First-principles data

[optB88-vdW] CoTa2 (space group I4/mcm), under -1% of biaxial strain in the (001) plane: DOS within ~0.4 eV of E_F = 0.912 states/eV per atom